Calculated properties

- non-crystalline In–Ga–Zn oxide with [In]:[Ga]:[Zn] = 1:1:2, O atom (bonded to 1 In and 3 Zn; 3.30 Å from the defect) at an O vacancy holding two H (charge +2; as one H on metal and a hydroxyl; the missing O was bonded to 2 In and 2 Zn; nearest metals Zn at 1.9 Å, In at 2.2 Å, In at 2.5 Å, Zn at 2.6 Å and Ga at 3.3 Å): HSE06 on r2SCAN geometries (remark: such values missed their lab check; a learned potential made the glass) ¹⁷O quadrupole coupling constant (C_Q) 3.14 MHz
- non-crystalline Ga2O3, O atom (bonded to 3 Ga; 2.72 Å from the defect) at an O vacancy (charge 0; the missing O was bonded to 3 Ga; nearest metals Ga at 1.4 Å, Ga at 1.6 Å, Ga at 2.3 Å, Ga at 3.1 Å and Ga at 3.6 Å): r2SCAN (remark: such values missed their lab check; a learned potential made the glass) ¹⁷O quadrupole coupling constant (C_Q) 5.11 MHz, asymmetry parameter η of the electric field gradient tensor 0.09
- non-crystalline In–Ga–Zn oxide with [In]:[Ga]:[Zn] = 3:1:1, O atom (bonded to 4 In; 3.77 Å from the defect) at an O vacancy holding two H (charge +2; as one H on metal and a hydroxyl; the missing O was bonded to 4 In; nearest metals In at 2.1 Å, In at 2.5 Å, In at 2.6 Å, In at 3.1 Å and In at 3.7 Å): r2SCAN (remark: such values missed their lab check; a learned potential made the glass) ¹⁷O quadrupole coupling constant (C_Q) -1.38 MHz, asymmetry parameter η of the electric field gradient tensor 0.36
- amorphous In-Ga-Zn oxide (In:Ga:Zn = 1:1:4), O atom (bonded to 2 In, 1 Ga and 1 Zn; 3.98 Å from the defect) at interstitial H (charge -1; as H on metal; nearest metals Zn at 1.9 Å, In at 1.9 Å, Zn at 2.2 Å, Zn at 2.5 Å and Zn at 3.2 Å): LAK on r2SCAN geometries (remark: such values missed their lab check; a learned potential made the glass; usually not the lowest form at this charge; includes a lasting rearrangement of the glass) ¹⁷O quadrupole coupling constant (C_Q) -2.36 MHz
- non-crystalline In–Ga–Zn oxide with [In]:[Ga]:[Zn] = 1:4:1, O atom (bonded to 1 In and 2 Ga; 1.85 Å from the defect) at an O vacancy (charge +2; the missing O was bonded to 3 Ga; nearest metals Ga at 2.3 Å, Ga at 2.3 Å, Ga at 2.9 Å, Zn at 3.0 Å and Ga at 3.0 Å): LAK on r2SCAN geometries (remark: such values missed their lab check; a learned potential made the glass; includes a lasting rearrangement of the glass; the sign means little, as η is near 1) ¹⁷O quadrupole coupling constant (C_Q) -4.33 MHz
- non-crystalline In–Ga–Zn oxide with [In]:[Ga]:[Zn] = 4:1:1, O atom (bonded to 2 In and 1 Zn; 2.88 Å from the defect) at an O vacancy holding one H (charge -1; as H on metal; the missing O was bonded to 4 In; nearest metals In at 1.8 Å, In at 2.1 Å, In at 2.5 Å, In at 2.5 Å and Ga at 3.4 Å): r2SCAN (remark: such values missed their lab check; a learned potential made the glass; it may ionize in a larger cell; metals trap two of the electrons, and in HSE06 such forms are almost never as stable as charge +1) ¹⁷O quadrupole coupling constant (C_Q) 4.54 MHz, asymmetry parameter η of the electric field gradient tensor 0.27
- amorphous Ga-Zn mixed oxide with a molar Ga-to-Zn ratio of 5:1, O atom (bonded to 3 Ga; 2.53 Å from the defect) at an O vacancy with one H 2.9 Å away (charge -1; as H on metal; the missing O was bonded to 3 Ga; the metals nearest to the vacant site are Ga at 1.5 Å, Ga at 1.6 Å, Ga at 2.1 Å, Ga at 3.1 Å and Ga at 3.5 Å): LAK on r2SCAN geometries (remark: such values missed their lab check; a learned potential made the glass; metals trap two of the electrons) ¹⁷O quadrupole coupling constant (C_Q) 4.85 MHz
- amorphous Ga-Zn oxide (Ga:Zn = 1:1), O atom (of a hydroxyl; neighbours Zn at 1.94 Å (which has 4 O), Zn at 2.05 Å (6 O); H at 0.975 Å; 0.97 Å from the defect) at interstitial H (charge -1; as a hydroxyl; nearest metals Zn at 2.2 Å, Zn at 2.5 Å, Ga at 2.7 Å, Ga at 2.8 Å and Ga at 3.0 Å): HSE06 on r2SCAN geometries (remark: such values missed their lab check; a learned potential made the glass; metals trap two of the electrons) ¹⁷O quadrupole coupling constant (C_Q) -4.80 MHz, asymmetry parameter η of the electric field gradient tensor 0.67
- amorphous In-Zn mixed oxide with a molar In-to-Zn ratio of 1:2, O atom (bonded to 3 In and 1 Zn; 3.52 Å from the defect) at an O vacancy (charge +2; the missing O was bonded to 4 Zn; nearest metals Zn at 2.0 Å, Zn at 2.1 Å, Zn at 2.3 Å, Zn at 2.5 Å and Zn at 3.5 Å): r2SCAN (remark: such values missed their lab check; a learned potential made the glass; includes a lasting rearrangement of the glass) ¹⁷O quadrupole coupling constant (C_Q) -2.51 MHz, asymmetry parameter η of the electric field gradient tensor 0.64
- amorphous Ga-Zn oxide (Ga:Zn = 1:5), O atom (bonded to 2 Ga and 2 Zn; to 2 Ga and 1 Zn without the defect; 3.09 Å from the defect) at an O vacancy holding one H (charge -1; as H on metal; the missing O was bonded to 4 Zn; nearest metals Zn at 1.6 Å, Zn at 1.8 Å, Zn at 1.8 Å, Zn at 2.5 Å and Zn at 3.4 Å): LAK on r2SCAN geometries (remark: such values missed their lab check; a learned potential made the glass; metals trap two of the electrons, and in HSE06 such forms are almost never as stable as charge +1) ¹⁷O quadrupole coupling constant (C_Q) 3.54 MHz
- amorphous In-Ga mixed oxide with a molar In-to-Ga ratio of 2:1, O atom (bonded to 4 In at 2.17 to 2.22 Å), defect-free quenched configuration #5: r2SCAN with semicore states (remark: such values missed their lab check; a learned potential made the glass; the sign means little, as η is near 1) ¹⁷O quadrupole coupling constant (C_Q) -1.10 MHz
- amorphous In-Zn mixed oxide with a molar In-to-Zn ratio of 1:1, O atom (bonded to 1 In and 3 Zn; 3.48 Å from the defect) at an O vacancy (charge +2; the missing O was bonded to 2 In and 2 Zn; nearest metals In at 2.4 Å, In at 2.7 Å, Zn at 2.7 Å, Zn at 2.7 Å and Zn at 2.7 Å): r2SCAN (remark: such values missed their lab check; a learned potential made the glass; the sign means little, as η is near 1) ¹⁷O quadrupole coupling constant (C_Q) 3.35 MHz, asymmetry parameter η of the electric field gradient tensor 0.92